transition-state theory on HSE06-D3(BJ)//r2SCAN+rVV10 run on a-SiO2 (4.1 OH/nm²), reaction OH* + triazole → C2H2N3* + H2O (triazole = 1,2,4-triazole), at a gas pressure of 10 Pa, in a 1.45 nm² simulation cell (remark: r2SCAN+rVV10 missed its lab check on sticking probabilities; one patch of a glass that a learned potential made; the slab has a lower form) finished: log10 of the net rate per site in s⁻¹ at 150 °C, for this reaction in the absence of competing ones = -5.7, log10 of the net rate per site in s⁻¹ at 250 °C, for this reaction in the absence of competing ones = -4.3, log10 of the net rate per site in s⁻¹ at 350 °C, for this reaction in the absence of competing ones = -3.9, log10 of the net rate per site in s⁻¹ at 450 °C, for this reaction in the absence of competing ones = -3.5
transition-state theory on rev-vdW-DF2//r2SCAN+rVV10 run on W (110), bare, reaction Ru(EtCp)2 → C14H17Ru* + H* (by C-H scission; Ru(EtCp)2 = bis(ethylcyclopentadienyl)ruthenium) at a full inhibitor layer of butylphosphonic acid (bound by BuPO3H2 → PC4H10O3* + ½ H2; 5.4 per nm²), less one molecule per cell,, at a gas pressure of 10 Pa, in a 1.48 nm² simulation cell (remark: not checked against measurements; an unconfirmed saddle; assumes that the H is carried off; the reference layer relaxed to a lower form; with estimated vibrations) finished: log10 of the net rate per site in s⁻¹ at 150 °C, for this reaction in the absence of competing ones = -19.2, log10 of the net rate per site in s⁻¹ at 250 °C, for this reaction in the absence of competing ones = -15.9, log10 of the net rate per site in s⁻¹ at 350 °C, for this reaction in the absence of competing ones = -13.6
transition-state theory on HSE06-D3(BJ)//r2SCAN+rVV10 run on amorphous Al2O3 with 7.2 OH per nm², reaction MoCl5 → MoCl4* + Cl* at a full inhibitor layer of butylphosphonic acid (bound by BuPO3H2 + OH* → PC4H10O3* + H2O; 5.4 per nm²), less one molecule per cell,, 1.11 nm² cell, gas at 10 Pa (remark: not checked against measurements; a surface atom is drawn up, over an unknown barrier; an unconfirmed saddle; one patch of a glass that a learned potential made; the product can fall back, so it assumes a further step that takes 1 s; the reference layer relaxed to a lower form; the slab has a lower form; with estimated vibrations) finished: log10 of the net rate per site in s⁻¹ at 250 °C, for this reaction in the absence of competing ones = -9.6, log10 of the net rate per site in s⁻¹ at 400 °C, for this reaction in the absence of competing ones = -7.9, log10 of the net rate per site in s⁻¹ at 550 °C, for this reaction in the absence of competing ones = -7.4
transition-state theory on r2SCAN+rVV10 run on a-Si3N4 slab terminated by NH2 (4.3 nm⁻²) and NH (4.3 nm⁻²), reaction N-H* + Ru(tmm)(CO)3 → N-Ru(CO)3(tmm·H)* (Ru(tmm)(CO)3 = tricarbonyl(trimethylenemethane)ruthenium) at a full inhibitor layer of HCOOH (bound by HCOOH + NH2* → CHO2* + NH3; 4.3 per nm²), less one molecule per cell,, at a gas pressure of 10 Pa, in a 1.16 nm² simulation cell (remark: not checked against measurements; from a constrained structure, not a true saddle; its edge-sharing tetrahedra may be unusually reactive; one patch of a glass that a learned potential made; the product can fall back, so it assumes a further step that takes 1 s; the slab has a lower form; the true top may be higher; with estimated vibrations) finished: log10 of the net rate per site in s⁻¹ at 150 °C, for this reaction in the absence of competing ones = -13.1, log10 of the net rate per site in s⁻¹ at 250 °C, for this reaction in the absence of competing ones = -13.2, log10 of the net rate per site in s⁻¹ at 350 °C, for this reaction in the absence of competing ones = -13.3
transition-state theory on rev-vdW-DF2//r2SCAN+rVV10 run on Ru (0001), bare, reaction RuO4 → RuO3* + O* at a full inhibitor layer of acetylacetone (enol) (bound by Hacac → C5H7O2* + ½ H2; 2.5 per nm²), less one molecule per cell,, at a gas pressure of 10 Pa, in a 1.57 nm² simulation cell (remark: not checked against measurements; other bonds change too; with estimated vibrations) finished: log10 of the net rate per site in s⁻¹ at 150 °C, for this reaction in the absence of competing ones = 4.3, log10 of the net rate per site in s⁻¹ at 250 °C, for this reaction in the absence of competing ones = 4.3, log10 of the net rate per site in s⁻¹ at 350 °C, for this reaction in the absence of competing ones = 4.2